DFT results

Compound, Space group, Functional, Optical birefringence (extraordinary minus ordinary), lab value
In3AlPt4Ta4, "P-43m, #215", GGA-PBEsol, 0.000, -
spinel Sc2MgSe4, -, GGA-PBEsol, 0.000, -
zinc-blende CdS, "F-43m, #216", LDA, 0.000, "CdS (P63mc): size of the birefringence = 0.014 (single crystal, at 550 nm)"
Co4V4Si3Ge, "P-43m, #215", GGA-PBEsol, 0.000, -